DFT results

BaAu₂SiS₃Se (space group No. 5), C2-type order, 40% pairs of dissimilar atoms by DFT (PBEsol) -> energy relative to the P1 order with 50% unlike pairs -1.317 meV/atom